First-principles data

Within r2SCAN on r2SCAN+rVV10 geometries, a surface Hf atom (bonded to 6 O, and to N of the adsorbate; 0.8 Å below the adsorbate-free surface's top heavy atom) beside the adsorbed product of the step SiH2(NEt2)2 → SiH2(NEt2)* + NEt2* on bare, unpassivated (-111) surface of the monoclinic polymorph of HfO2 (coverage 0.76 per nm²) (remark: the product may have lower forms) is found to have a Bader charge of Hf (ground state) of 2.61 e and a Bader charge of Hf (with the core hole, counting its charge) of 2.69 e.